Q: What does r2SCAN meta-GGA give for C<sub>S</sub>-Va<sub>S</sub> in tungstenite (tungsten disulphide) [P6<sub>3</sub>/mmc] (2H polytype, experimental lattice, charge -1, Cs symmetry close to C3v)?
A: The mean distance from C to 3 W neighbours (for the defect's C) is 1.969 Å and the net spin moment is 1 μB.